According to MACE-MPA-0 (machine-learned potential), hexagonal Fe3CrNb2 [P6_3/mmc, hexagonal] has a G_VRH of 55.60 GPa, an aggregate Young's modulus Y (VRH) of 150.0 GPa, an elastic tensor component C11 of 236.8 GPa, an elastic tensor component C12 of 129.7 GPa, an elastic tensor component C13 of 117.6 GPa and an elastic tensor component C33 of 290.2 GPa.

According to r2SCAN+rVV10, a Se dopant on an Al site in 2H delafossite AlCuO2 (1 of 8 replaced) has a calculated energy of the lowest unoccupied state relative to the highest occupied state of 0.307 eV.

At the DFT (r2SCAN) level, the (110) surface of HfZr3Au2 [P4mm] (9.2 Å film) shows a surface energy of 1.89 J/m2.

At the DFT (r2SCAN) level, CdIn2GeN4 [I-42m] shows a B_0 of 151 GPa.